DFT results

GW (G0W0@PBEsol) run on Be2C (Fm-3m), -2.25% uniaxial strain along [111], other dimensions held finished: calculated smallest direct gap = 5.140 eV
PBE run on orthorhombic HfZr₂SiO₈ (Pmm2, no. 25), in the HfZr₂TiO₈ lattice finished: calculated smallest direct gap = 1.305 eV